First-principles data

| Formula | Space group | Functional | Result |
|---|---|---|---|
| SrAg2Hg | Cmcm | PET-OMAD-S (machine-learned potential) | ΔH_f -0.29 eV/atom |
| Ta2ReMoS8 | Cm | PBE+D3(BJ) | ΔH_mix relative to TaMoS4 (Pm) and TaReS4 (Pm) -9.826 meV atom⁻¹ |